Rb<sub>2</sub>SrMgBi<sub>2</sub> [P-4m2, tetragonal] was studied in DFT-PBEsol, where its elastic stiffness coefficient c<sub>33</sub> equals 28.15 GPa, its elastic stiffness coefficient c<sub>44</sub> equals 6.59 GPa, its Hill-averaged Poisson ratio equals 0.274, its polycrystalline P-wave velocity equals 2.513 km/s, its aggregate shear-wave velocity V<sub>S</sub> equals 1.401 km/s and its elastic-constant Debye temperature T<sub>D</sub> equals 135.5 K.

Within DFT-PBEsol, Y<sub>2</sub>CuAl<sub>3</sub> [P3m1, trigonal] is found to have an elastic stiffness coefficient c<sub>33</sub> of 98.49 GPa, an elastic stiffness coefficient c<sub>44</sub> of 71.45 GPa, an intraband plasma frequency ω<sub>p</sub> (isotropic average) of 2.837 eV, a free-carrier plasma energy in the ab plane of 3.235 eV, a directionally averaged resistivity–mean free path product of 26.17 10⁻¹⁶ Ω m² and a basal-plane ρλ of 21.49 10⁻¹⁶ Ω m².

Within DFT-HSE06, ScZrBi [P4/nmm, tetragonal] is found to have an elastic stiffness coefficient c<sub>33</sub> of 167.9 GPa, an elastic stiffness coefficient c<sub>44</sub> of 30.95 GPa and a Hill-averaged Poisson ratio of 0.311.

Within DFT-PBEsol, Ag$_2$BeSe$_4$Ti [No. 82] is found to have an elastic stiffness coefficient c<sub>33</sub> of 79.30 GPa, an elastic stiffness coefficient c<sub>44</sub> of 12.87 GPa, a Hill-averaged Poisson ratio of 0.407, a polycrystalline P-wave velocity of 3.885 km/s, an aggregate shear-wave velocity V<sub>S</sub> of 1.535 km/s and an elastic-constant Debye temperature T<sub>D</sub> of 183.4 K.

Within DFT-PBEsol, SrPtAl<sub>3</sub> [I4mm, tetragonal] is found to have an elastic stiffness coefficient c<sub>33</sub> of 135.2 GPa, an elastic stiffness coefficient c<sub>44</sub> of 43.62 GPa, an intraband plasma frequency ω<sub>p</sub> (isotropic average) of 5.286 eV, a free-carrier plasma energy in the ab plane of 5.418 eV, a bare c-axis plasma frequency ω<sub>p</sub>,c of 5.011 eV and a directionally averaged resistivity–mean free path product of 12.92 10⁻¹⁶ Ω m².

Ca4AlAs [P4/mmm] was studied in DFT-PBEsol, where its elastic stiffness coefficient c<sub>33</sub> equals 69.38 GPa, its elastic stiffness coefficient c<sub>44</sub> equals 14.66 GPa, its intraband plasma frequency ω<sub>p</sub> (isotropic average) equals 1.631 eV, its free-carrier plasma energy in the ab plane equals 1.721 eV, its bare c-axis plasma frequency ω<sub>p</sub>,c equals 1.431 eV and its directionally averaged resistivity–mean free path product equals 43.36 10⁻¹⁶ Ω m².

ZrHfNb<sub>2</sub>N<sub>4</sub> [P3m1, trigonal] was studied in DFT-PBEsol, where its elastic stiffness coefficient c<sub>33</sub> equals 573.2 GPa, its elastic stiffness coefficient c<sub>44</sub> equals 144.0 GPa, its Hill-averaged Poisson ratio equals 0.264, its polycrystalline P-wave velocity equals 7.391 km/s, its aggregate shear-wave velocity V<sub>S</sub> equals 4.182 km/s and its elastic-constant Debye temperature T<sub>D</sub> equals 622.9 K.

La<sub>4</sub>Zn<sub>2</sub>O [I4/mmm, tetragonal] was studied in DFT-PBEsol, where its elastic stiffness coefficient c<sub>33</sub> equals 98.06 GPa, its elastic stiffness coefficient c<sub>44</sub> equals 10.54 GPa, its Hill-averaged Poisson ratio equals 0.346, its polycrystalline P-wave velocity equals 3.678 km/s, its aggregate shear-wave velocity V<sub>S</sub> equals 1.785 km/s and its elastic-constant Debye temperature T<sub>D</sub> equals 202.1 K.